BaBiCa (space group P4/nmm) by r2SCAN+rVV10 -> absorptive part of the interband relative permittivity at 0.5 eV 14, absorptive part of the interband relative permittivity at 0.75 eV 7.2, absorptive part of the interband relative permittivity at 1 eV 4.0, absorptive part of the interband relative permittivity at 1.25 eV 5.3, absorptive part of the interband relative permittivity at 1.5 eV 5.7, absorptive part of the interband relative permittivity at 2 eV 5.2
Au8Cu2Hf (space group C2/m) by r²SCAN -> absorptive part of the interband relative permittivity at 3 eV 13, absorptive part of the interband relative permittivity at 5 eV 6.7
CuAuSe4 (space group P21/m) by r²SCAN -> stiffness coefficient c46 5.6 GPa
GaSbZr (space group Fdd2) by r²SCAN -> ε′(633 nm) 3.7, ε2 at 633 nm 24
AsIn3Se6 (space group P-1) by r2SCAN+rVV10 -> stiffness coefficient c11 62.5 GPa, stiffness coefficient c12 8.6 GPa, stiffness coefficient c13 22.9 GPa, stiffness coefficient c22 59.0 GPa, stiffness coefficient c23 23.4 GPa, stiffness coefficient c33 37.8 GPa
As6Ba5In2 (space group Pbam) by r2SCAN+rVV10 -> average Bader volume per Ba atom 28.1 Å3, average Bader volume per In atom 24.6 Å3, average Bader volume per As atom 37.8 Å3
K2Pb2STe2 (space group C2/m) by HSE06 -> theoretical band gap Eg 1.22 eV
CaNi4O8 (space group R-3m) by r2SCAN+U shifted to the HSE06 gap -> no(589 nm) 2.99, refractive index n in the crystallographic c direction at λ = 589 nm 2.31
CsXeF7 (space group P213) by r²SCAN -> electron effective mass m* 37.00 mₑ
Na3PaS4 (space group P2/c) by r²SCAN -> me*[001] 9.9 mₑ, conduction-band effective mass along the bc-plane normal 27 mₑ
Bi3Ca7O2 (space group Cmmm) by r2SCAN+rVV10 -> CIELAB lightness L* 64, CIELAB a* -3, b* -3, CIELAB chroma C* 4
CuLaPtSn2 (space group I-4m2) by r²SCAN -> ħω_p (intraband, unscreened) 5.12 eV, unscreened plasma energy (minimum over polarisation directions) 4.78 eV, lowest plasmon energy 12.69 eV, total solar absorptance of an opaque surface 46 %, T_lum (film thickness 10 nm) 33 %, hyperbolic spectral bandwidth Δ(ħω) 0.00 eV
C16H20Mo6N6O22Zn (space group P-1) by HSE06 -> theoretical band gap Eg 3.60 eV
PtRh2Ti3 (space group P4/mmm) by r²SCAN -> stiffness coefficient c11 305 GPa, stiffness coefficient c12 101 GPa, stiffness coefficient c13 171 GPa, stiffness coefficient c33 291 GPa, stiffness coefficient c44 74.1 GPa, stiffness coefficient c66 47.4 GPa
IrNiRuTa (space group Pmmm), recoil-free γ-ray resonance absorption by ruthenium-99 by r²SCAN -> Ru isomer shift δ (vs. Ru metal) -0.06 mm/s, ruthenium nuclear quadrupole coupling e²Qq 0.42 mm/s, EFG tensor eigenvalue Vzz for Ru 5.47 ×10²¹ V/m², EFG asymmetry (Ru) 0.33
AgCl7Rb2 (space group C2/m) by r2SCAN+rVV10 -> electron effective mass m* 0.95 mₑ